First-principles data

an extra B atom in amorphous Ta36Si14N50, mean over cells, at the most stable site by r2SCAN meta-GGA (remark: a most stable site has a host atom moved to another place, and a lower one may have been missed; a learned potential made the glass) -> distance from B to the nearest host atom 1.88 Å, coordination number of B 7
tetragonal rutile tin dioxide, N incorporated on the O sublattice adjacent to Zn incorporated on the Sn sublattice, charge +2, spin 1/2, about C1 symmetry, nucleus: Sn with 6 O at 2.02 to 2.14 Å, 3.18 Å from the atom with the most spin by HSE06 hybrid DFT (remark: the isotropic part lacks core polarization) -> isotropic ¹¹⁹Sn hyperfine coupling a 36.9 MHz, axial ¹¹⁹Sn hyperfine coupling b (A∥ = a + 2b) 1.50 MHz
a shorted capacitor of wurtzite Al0.86B0.14N (0001) between Si-ended NiSi2(111) electrodes, 8 cation planes thick, ordered alloy with zigzag chains of the rarer cation, fluorite-type NiSi2 strained to fit the film, abrupt single-domain model, planes counted from the interface that the polarization points away from by r²SCAN+rVV10 (remark: not checked against measurements; the electrode is strained by up to 5.8%; an electrode reconstructed) -> out-of-plane polar cation-anion offset in cation plane 1 0.54 Å, out-of-plane polar cation-anion offset in cation plane 2 0.57 Å, out-of-plane polar cation-anion offset in cation plane 3 0.57 Å, out-of-plane polar cation-anion offset in cation plane 4 0.57 Å, out-of-plane polar cation-anion offset in cation plane 5 0.57 Å, out-of-plane polar cation-anion offset in cation plane 6 0.57 Å
gas-phase homolytic dissociation of WCl₅(py) into WCl₄(py) and an Cl atom, py: pyridine by B2GP-PLYP-D3(BJ)//ωB97X-D3(BJ) (remark: not checked against measurements) -> bond dissociation energy at 0 K 2.89 eV